Calculated properties

[r2SCAN] amorphous InGaZnO₄, O atom (bonded to 1 In, 1 Ga and 2 Zn; 2.90 Å from the defect) at an O vacancy holding one H (charge +1; as H on metal; the missing O was bonded to 3 In and 1 Zn; nearest metals In at 2.1 Å, In at 2.3 Å, In at 2.4 Å, Zn at 2.4 Å and Zn at 3.0 Å) (remark: such values missed their lab check; a learned potential made the glass): ¹⁷O quadrupole coupling constant (C_Q) = 4.01 MHz, η_Q = 0.26